DFT results

With r2SCAN, we obtain for Ti6CrCo5 [No. 65] a volume of 13.3 Å³ per atom.
Calculations on Ti2Ge3Si [Pmma] with r2SCAN yield a resistivity at 300 K of a square wire 8 nm wide in r2SCAN, with any correction for spin-orbit coupling of 36.9 μΩ cm, a Drude lifetime of the electrons at 300 K in r2SCAN, with any correction for spin-orbit coupling of 23.4 fs, a phonon-limited resistivity at 77 K by Ziman's formula in r2SCAN, with any correction for spin-orbit coupling of 2.20 μΩ cm, a plasma energy in r2SCAN, with any correction for spin-orbit coupling of 2.98 eV, a rise of the phonon-limited resistivity with temperature at 300 K in r2SCAN, with any correction for spin-orbit coupling of 0.399 % per K and a ratio of the highest to the lowest resistivity by direction of 3.44.
With r²SCAN0, we obtain for Bi2Mg4O9 [No. 165] a calculated least direct gap of 4.21 eV, a density of 6.53 g/cm³ and an energy above competing phases of 11 meV/atom.
With r²SCAN+rVV10, we obtain for In5As3Se3 [No. 8] (temperature: 300) a lattice thermal conductivity along c at 300 K by the Boltzmann equation in r2SCAN of 5.49 W/(m K) and a rise in the lattice thermal conductivity in r2SCAN with dispersion forces at 300 K with one isotope of each element of 0.61 %.